Calculated properties

r2SCAN+D3(BJ) predicts that Se5 Te1 Ti6 (space group No. 35) has a mean nearest-neighbour (NN) distance of selenium for a coordination number of 5 of 2.608 Å.